First-principles data

bixbyite indium(III) oxide, Sn_In-Zn_In complex, charge +1, spin 1/2, on the In site with 6 O at a mean 2.19 Å and the In site with 6 O at a mean 2.19 Å, about C1 symmetry, nucleus: In with 6 O at 2.15 to 2.19 Å, 2.17 Å from the atom with the most spin | DFT-HSE06 (remark: a lower, rearranged state exists; the isotropic part lacks core polarization) | smallest-magnitude principal component of the indium-115 hyperfine interaction -114 MHz | intermediate-magnitude principal value of the ¹¹⁵In hyperfine tensor -117 MHz | largest-magnitude principal value of the ¹¹⁵In hyperfine tensor -125 MHz
V_O carrying 2 extra F atoms near the amorphous SiO2/orthorhombic Hf0.5Zr0.5O2(100) interface, at a depth of 5.7 Å in amorphous SiO2 from interface 1 | DFT-HSE06 (remark: one site in one model; not checked against measurements) | total binding energy with respect to 2 isolated F atoms (positive = stable), with the charge state held at 0 11.32 eV | binding energy (positive if bound) relative to 2 free F atoms (Fermi level at the CBM of orthorhombic Hf0.5Zr0.5O2) 11.32 eV
a single Cu adatom on Co(0001) with a quarter monolayer of Cl | RPBE (remark: the same calculation in r2SCAN+rVV10 missed its lab check on metal adatoms; a lower site may have been missed; the adatom is metastable, as it's lower once it enters or rearranges the surface; the added element's arrangement is assumed) | adsorption energy referenced to the isolated gas-phase atom (negative if bound) -2.233 eV
cubic gallium(III) arsenide, Be_Ga-V_As complex, m = 1 μB (q = +1) and 0 μB (q = 0), metastable geometry for q = +1 and 0 | HISS (remark: one charge is never the lowest (negative U); such values missed their lab check) | vertical optical emission energy, conduction band to defect, charge +1 before capture 0.59 eV | vertical photoionisation energy for hole release from charge state +1 1.13 eV
tetragonal iridium dioxide (IrO2) in #136, diffusion of interstitial Ti | DFT-r2SCAN (remark: a structure wasn't relaxed in its final electronic state) | Q_B(Ti, TS) from Bader charge analysis 1.93 e | transition-state titanium magnetic moment 0 μ_B | transition-state relaxation volume 13.7 Å³ | nearest titanium-oxygen distance at the transition state 1.93 Å
4-layer GaSe with AbbA BccB CaaC AccA stacking, stacking sequence read from the bottom up, capital letters denote anions | rev-vdW-DF2 (remark: not checked against measurements) | valence-band maximum (VBM) vs. vacuum above the slab -5.448 eV | conduction band edge with respect to the vacuum level above the slab -4.421 eV
cubic AlSc in #221, free-standing (100) slab, 0.51 nm thick,, 3 atomic layers thick, Al-terminated top and bottom, alternative magnetic solution with moments reaching 0.09 μB and adding up to 0.09 μB | DFT-r2SCAN | total energy relative to the non-spin-polarised solution (per cell of 3 atoms) -0.003 eV
reaction Ru(EtCp)2* → Ru(cyclo[C(CH2CH3)CCHCHCH])(EtCp)* + H* on Ru(10-15) precovered with 5.9 O per nm², simulation cell of 1.69 nm² in the surface plane | RPBE//rev-vdW-DF2 (remark: the layer rearranges into a higher form than its reference, and a lower one may exist; the search may have missed a lower arrangement of the layer) | E_TS − E(gas-phase reactant) 1.41 eV
amorphous In-Zn oxide (In:Zn = 2:1), O atom (neighbours In at 2.09 Å (which has 6 O), In at 2.12 Å (6 O), In at 2.12 Å (6 O)), defect-free, quenched sample 7, 1 eV broadening, energy scale calibrated to ZnO's measured peak | r2SCAN with half a core hole (remark: such values missed their lab check; a learned potential made the glass) | X-ray absorption onset E_onset at the O K edge (0.25 Mb criterion) 531.33 eV | O K-edge absorption centroid position in the 528–548 eV window 538.23 eV | X-ray absorption peak energy E_p (O K edge, 1st of 2 peaks) 533.1 eV | absorption peak position E_peak at the O K edge (peak 2 of 2) 538.6 eV
trigonal divanadium nitride (V2N) in #162, vacancy-mediated migration of Li, substituting for V, as a complex with a vacant V site | optB86b-vdW on r2SCAN geometries (remark: not checked against measurements; a structure wasn't relaxed in its final electronic state) | E_b(solute–vacancy), with E_b > 0 for attraction 0.46 eV
wurtzite aluminum nitride, Mg_Al-O_N complex, charge +1, spin 1/2, about Cs symmetry, nucleus: Al with 4 N at 1.87 to 1.91 Å, 1.91 Å from the atom with the most spin | DFT-HSE06 (remark: the isotropic part lacks core polarization) | principal ²⁷Al hyperfine coupling of smallest magnitude -23.5 MHz | principal ²⁷Al hyperfine coupling of second-largest magnitude -27.5 MHz | largest-magnitude principal value of the ²⁷Al hyperfine tensor -28.5 MHz
α-quartz silicon dioxide, Re_Si, charge +1, spin 1, about C2 symmetry, nucleus: Si with 4 O at 1.59 to 1.66 Å, 3.24 Å from the atom with the most spin, mean of 2 alike | DFT-HSE06 (remark: the isotropic part lacks core polarization) | Fermi-contact hyperfine coupling a for silicon-29 -7.92 MHz | b(²⁹Si) (A∥ = a + 2b) -1.03 MHz
Al3V in I4/mmm, interstitial O next to a vacancy of Al, vacancy on the 2b Al site, D022 structure | PBEsol + defect scattering theory (remark: not checked against measurements; only the initial slope, as a whole at.% may add far less; it's magnetic in only some functionals) | orientationally averaged specific residual resistivity (dilute limit) 362 μΩ cm per at.%
pristine Pd(111), reacted ClF3 (split into Cl (on Pd) and 3 × F (on Pd)), surface concentration Γ = 0.95 nm⁻² | r2SCAN on r2SCAN+rVV10 geometries (remark: other products may be lower) | adsorbate-modified work function 6.01 eV
orthorhombic palladium monosilicide (PdSi) in #62, free-standing [100] nanowire (d = 0.97 nm), 28 atoms/cell, cell formula Pd14Si14 | PBEsol on rescaled r2SCAN geometries (remark: not checked against measurements; partly reconstructed from the ideal cut) | per-atom excess energy E_exc vs. bulk (0 K) 0.565 eV per atom | (E − E_bulk)/A at 0 K (A the nominal surface area) 1.50 J/m2
bare Nb(110) surface, etch step CH3F(g) → CH3 (on 3 Nb) + F (on 3 Nb) (CH3F breaking its C-F bond), lateral cell area of 1.23 nm² | RPBE//r2SCAN+rVV10 (remark: not checked against measurements) | activation energy E_a, referenced to the adsorbed state 0.56 eV | transition state energy with respect to the separated reactants 0.63 eV | reverse activation energy 3.21 eV | overall barrier (largest rise from any state to a later one) 0.63 eV